Formula & Space group & Functional & Remark & Volume [Å³ per atom] \\
\hline
RuLaCa$_{2}$O$_{6}$ & P$\bar{1}$ & HSE06 & doubtful & 13.8 \\
Bi$_3$SbSeTe$_5$ & Pm, monoclinic & GFN1-xTB (tight binding) & - & 29.3 \\